Zn3HgTe4 (space group #121) / HSE06 / formation energy -0.53 eV atom⁻¹
ReRbF6 (space group #225) / SevenNet-0 (machine-learned potential) / formation energy -2.37 eV atom⁻¹
W2CoAg (space group Pmm2) / SevenNet-l3i5 (machine-learned potential) / formation energy 0.55 eV atom⁻¹
GaBiO2S (space group #99) / MACE-MPA-0 (machine-learned potential) / formation energy -1.34 eV atom⁻¹
CrRbSe2 (space group #15) / PET-OMat-S (machine-learned potential) (remark: doubtful: it relaxed to a cell whose proportions differ from the given one's by over 8%) / formation energy -0.76 eV atom⁻¹
LiNi3 (space group #139) / PBEsol / formation energy 0.05 eV atom⁻¹
Rh2FeS4 (space group #2) / r2SCAN / formation energy -0.57 eV atom⁻¹
MnB (space group #141) / RPA@PBEsol (remark: doubtful: it includes the strain energy of another functional's geometry) / formation energy -0.45 eV atom⁻¹; vs measured: MnB (Pnma): formation enthalpy -75.31 kJ/mol (298 K)
Sn2Pb2Rb3Cs (space group #6) / PBEsol / formation energy -0.12 eV atom⁻¹
Cd4Pd4La3 (space group #71) / PBEsol / formation energy -0.61 eV atom⁻¹
PbPt2Ge2 (space group #194) / r2SCAN / formation energy -0.35 eV atom⁻¹
NbTi4N4 (space group #87) / r2SCAN+SOC / formation energy -1.72 eV atom⁻¹
GeSbF5 (space group #1) / PET-MAD-S 1.6 (machine-learned potential) (remark: doubtful: it includes the strain energy of another functional's geometry) / formation energy -2.32 eV atom⁻¹
LiIrF6 (space group R-3m) / r2SCAN / formation energy -1.92 eV atom⁻¹
Ba5TaSb3O15 (space group P3m1) / MACE-MPA-0 (machine-learned potential) / formation energy -2.44 eV atom⁻¹
LiKSeO4 (space group #119) / vdW-DF-cx (remark: doubtful: it includes the strain energy of another functional's geometry) / formation energy -0.63 eV atom⁻¹